First-principles data

Calculations on a defect pair of a vacant N site and a substitutional B impurity at the Si site in β-Si₃N₄ (N site with 3 Si ligands, mean bond length 1.73 Å, net spin moment 0 μB when the charge is 0 and 1 μB when it is -1) with r2SCAN (remark: one charge is never the lowest (negative U); from an extrapolated curve; such barriers missed their lab check, and real ones can be far lower) yield a ΔEb for electron capture, q = 0 (classical, from potential energy curves along the configuration coordinate) of 0.00 eV.

With HSE06, we obtain for vanadium (V, which isn't a vacancy) on Si's site next to interstitial H in 4H-SiC (P63mc) (on the hexagonal site of Si, net spin 2 μB at charge 0 and 1 μB at charge -1, in a metastable form at charge 0) (remark: a lower electronic state was found; one vibration describes it poorly; such barriers missed their lab check, and real ones can be far lower) a ΔEb for electron capture, q = 0 (classical, from potential energy curves along the configuration coordinate) of 0.12 eV and an electron capture barrier from Marcus theory (initial charge state 0) of 0.03 eV.

With HISS, we obtain for interstitial W in alpha-Al2O3 (R-3c) (net spin 2 μB at charge +2 and 1 μB at charge +1) (remark: from an extrapolated curve; such barriers missed their lab check, and real ones can be far lower) a ΔEb for electron capture, q = +2 (classical, from potential energy curves along the configuration coordinate) of 0.94 eV.

Calculations on C on O's site in hexagonal La2O3 (P-3m1) (net spin 1 μB at charge +5 and 0 μB at charge +4, in a metastable form at charge +5) with HISS (remark: it has rearranged away from the named sites; one charge is never the lowest (negative U); an unsure charge correction; from an extrapolated curve; such barriers missed their lab check, and real ones can be far lower) yield a ΔEb for electron capture, q = +5 (classical, from potential energy curves along the configuration coordinate) of 1.31 eV.